First-principles data

With r2SCAN on r2SCAN+rVV10 geometries, we obtain for reacted Mo(NMe2)4 (turned into C8H25MoN4 (with H from the slab, on Ru)) on Ru(0001)-(1×1)-H with H in all fcc hollows (at a coverage of 0.99/nm²) (remark: other products may be lower) a surface work function in the presence of the adsorbate of 2.97 eV.